Simulation summary

Calculations on Hf3Zr2As2 [C2/m] with DFT-r2SCAN yield a dNN(Hf–As) of 2.68 angstrom and a dNN(Zr–As) of 2.81 angstrom. Calculations on La4Co2Sn [Cc, #9] with DFT-r2SCAN yield a magnetization M of 0.00 μB/atom.